| Compound | Method | Remark | 298 K reaction enthalpy [eV] |
|---|---|---|---|
| the reaction Ni(PF3)4(g) + 2 SiH3CH3(g) → NiSi2(s) + 4 PF3(g) + 2 H2(g) + 2 CH4(g) | ωB97M-V with measured sublimation enthalpies and rev-vdW-DF2's formation energy of the solid | this method missed its lab check | -0.69 |